Computed values

With CCSD(T)//ωB97X-D3(BJ), we obtain for dissociative attachment of an electron to an isolated Pd(C3H5) molecule to give the allyl anion and atomic palladium (remark: not checked against measurements) a thermodynamic threshold (T = 0 K) of 1.29 eV.